First-principles data

At the DD-r²SCANH level, germanium-site aluminum (Al_Ge) (next to 1 S) in Ge₂STe in Pmc2₁, orthorhombic (1 in 16) (remark: doubtful) shows a net spin magnetisation per cell of 0.500 μB and a highest spin moment of any atom of 0.054 μB. According to BEEF-vdW, potassium-site barium (Ba_K) in Rb₃KCu₂P₂ in Pm, monoclinic (1 in 6) (remark: doubtful) has a net spin magnetisation per cell of 0.249 μB and a highest spin moment of any atom of 0.012 μB. According to DFT (PBEsol), a neutral antimony-on-cadmium antisite (Sb_Cd) in CsKCd₂Sb₂ in P3̄m1, trigonal (24-atom cell) (remark: doubtful: the moment doesn't fit the electron count, so bands are partly filled on this k-mesh) has a net spin magnetisation per cell of 0.644 μB and a highest spin moment of any atom of 0.149 μB. At the r²SCAN+D3(BJ) level, oxygen-site bromine (Br_O) (site 1 of 2) in Rh2O3(II)-type aluminium oxide (1 in 24) shows a net spin magnetisation per cell of 1 μB and a highest spin moment of any atom of 0.096 μB. At the DFT (PBEsol) level, Sn substituting for Nb in NbAsO5 in P4/n (1 in 4) shows a net spin magnetisation per cell of 1 μB and a highest spin moment of any atom of 0.584 μB. According to DFT (PBEsol), oxygen-site nitrogen (N_O) (site 3 of 3) in KFeTi₂O₆ in C2/c, monoclinic (1 in 24) (remark: not the ground state) has a net spin magnetisation per cell of 19 μB and a highest spin moment of any atom of 3.579 μB. According to r²SCAN+D3(BJ)-ATM, lanthanum-site barium (Ba_La) in SrLa₂O₄ in Fd3̄m, cubic (1 in 8) has a net spin magnetisation per cell of 1 μB and a highest spin moment of any atom of 0.208 μB. At the mTASK level, nitrogen-site germanium (Ge_N) (4-fold site) in N₂H₃I₃ in P2₁/m, monoclinic (1 in 8) shows a net spin magnetisation per cell of 1.002 μB and a highest spin moment of any atom of 0.324 μB. At the HISS level, the neutral chromium self-interstitial (Crᵢ) in CuInCrS₄ in Imma, orthorhombic (28-atom cell) shows a net spin magnetisation per cell of 14 μB and a highest spin moment of any atom of 2.945 μB. At the optPBE-vdW level, Sn substituting for Ni in Ni3In in Pm-3m (1 in 24) (remark: doubtful) shows a net spin magnetisation per cell of 0.023 μB. At the DFT-LDA level, a neutral zinc vacancy (V_Zn) (site 4 of 4) in CdZn₄Te₅ in Cm, monoclinic (30-atom cell) (remark: doubtful) shows a net spin magnetisation per cell of 0.000 μB. At the r2SCAN meta-GGA level, gallium-site beryllium (Be_Ga) in rhombohedral lanthanum gallate in R3̄c, rhombohedral (1 in 6) shows a net spin magnetisation per cell of 1 μB and a highest spin moment of any atom of 0.388 μB. According to r2SCAN meta-GGA, the neutral oxygen self-interstitial (Oᵢ) in Sr₄TiCoO₈ in Cmmm, orthorhombic (28-atom cell) (remark: doubtful) has a net spin magnetisation per cell of 2 μB. According to vdW-DF2, Re substituting for Zn in ilmenite-type ZnGeO3 in R-3 (1 in 8) (remark: doubtful: the moment doesn't fit the electron count, so bands are partly filled on this k-mesh) has a net spin magnetisation per cell of 1.317 μB and a highest spin moment of any atom of 1.144 μB. According to r²SCAN+rVV10, indium-site iron (Fe_In) (site 3 of 6) in In₃PAs₂ in Pm, monoclinic (4.17% Fe) has a net spin magnetisation per cell of 5 μB and a highest spin moment of any atom of 3.590 μB. At the r2SCAN meta-GGA level, As substituting for Si (site 5 of 5) in Sn4Ge3Si5 in P3m1 (1 in 15) (remark: doubtful) shows a net spin magnetisation per cell of 0.297 μB and a highest spin moment of any atom of 0.026 μB. At the LDA+U level, fluorine-site oxygen (O_F) (site 6 of 6) in a sheet of CuV₂F₁₂ (8.33% O) shows a net spin magnetisation per cell of 2 μB and a highest spin moment of any atom of 1.021 μB. According to r²SCAN+rVV10, indium-site titanium (Ti_In) in InGaAlN₃ in P6₃mc, hexagonal (1 in 8) (remark: doubtful) has a net spin magnetisation per cell of 0.125 μB and a highest spin moment of any atom of 0.079 μB. According to r²SCAN+D3(BJ), tantalum-site iridium (Ir_Ta) in B-tantalum(V) oxide (25% Ir) has a net spin magnetisation per cell of 2 μB and a highest spin moment of any atom of 0.880 μB. At the r²SCAN+D3(BJ)-ATM level, a neutral selenium vacancy (V_Se) (site 3 of 5) in HfZr₄Se₁₀ in C2/m, monoclinic (30-atom cell) (remark: doubtful: the moment doesn't fit the electron count, so bands are partly filled on this k-mesh) shows a net spin magnetisation per cell of 1.028 μB and a highest spin moment of any atom of 0.280 μB. According to DFT (PBEsol), hafnium-site indium (In_Hf) in strontium hafnate in Pnma, orthorhombic (1 in 8) has a net spin magnetisation per cell of 1 μB and a highest spin moment of any atom of 0.104 μB. At the r²SCAN+D3(BJ) level, tellurium-site arsenic (As_Te) (site 4 of 4) in TaV₃Te₈ in P6̄m2, hexagonal (1 in 24) (remark: doubtful) shows a net spin magnetisation per cell of 11.79 μB. According to DFT (PBEsol), phosphorus-site chromium (Cr_P) in chalcopyrite-type CuPN₂ (1 in 8) has a net spin magnetisation per cell of 1 μB and a highest spin moment of any atom of 0.999 μB. At the SOGGA level, a neutral gallium vacancy (V_Ga) (site 3 of 4) in InGa₄N₅ in Cm, monoclinic (30-atom cell) shows a net spin magnetisation per cell of 3.001 μB and a highest spin moment of any atom of 0.458 μB.